With dielectric-dependent r2SCAN hybrid on r2SCAN geometries, we obtain for the 90° Shockley partial in SiC in F-43m (Burgers vector 1/6⟨112⟩, line along ⟨110⟩, glide plane (111), core structure: glide set, with the single-period reconstruction, dipole array with cores 15 Å apart) (remark: not checked against measurements) an average line energy of the C- and Si-terminated dislocation cores, sum of core, elastic strain and fault terms of 1.456 eV/Å. With LAK on r2SCAN geometries, we obtain for an O atom (bonded to 2 In and 1 Ga; 3.66 Å from the defect) at an O vacancy holding two H (charge +2; as one H on metal and a hydroxyl; the missing O was bonded to 2 In and 1 Zn; nearest metals In at 2.1 Å, Zn at 2.1 Å, In at 2.2 Å, Ga at 2.9 Å and Zn at 3.4 Å) in a-InGaZnO4 obtained at a quenching rate of 3 K ps⁻¹ (remark: such values missed their lab check; a learned potential made the glass) an oxygen-17 quadrupolar coupling C_Q of 4.99 MHz.